Computed values

crystal	space group	system	theory	result
Al6P4AsSb	Pm	point defect As_{i}^×, supercell of 48 atoms	r²SCAN+rVV10	net spin moment of the cell 0.965 μB; largest spin moment on one atom 0.189 μB
BeO	P42/mnm	point defect Pt_{Be}, 12.5% Pt substitution	DFT (PBEsol)	net spin moment of the cell 2 μB